DFT results

When Ru [Fm-3m, no. 225] ([221] tensile deformation with full transverse and shear relaxation) is calculated with DFT-r2SCAN, the small-strain Young's modulus is 560 GPa.

When GeTe [R3m, no. 160] (polar rhombohedral structure, [10-11] uniaxial tension, remaining stresses fully relaxed) is calculated with DFT-r2SCAN, the small-strain Young's modulus is 29.9 GPa.

We ran DFT-r2SCAN on TiSi2 [Fddd] (C54 structure, axes b < a < c, in compression along [100], other stresses relaxed) and found that its small-strain Young's modulus is 326 GPa.